Simulation summary

compound; case; functional; remark; quadrupole coupling C_Q of ¹⁷O [MHz]
amorphous InGaZnO4 of low density (4.75 g/cm³); "O atom (bonded to 2 In and 1 Zn; 2.94 Å from the defect) at an O vacancy holding two H (charge +2; as one H on metal and a hydroxyl; the missing O was bonded to 2 In, 1 Ga and 1 Zn; nearest metals Zn at 2.0 Å, Ga at 2.1 Å, In at 2.6 Å, In at 2.7 Å and Ga at 3.3 Å)"; HSE06 on r2SCAN geometries; "such values missed their lab check; a learned potential made the glass"; 5.83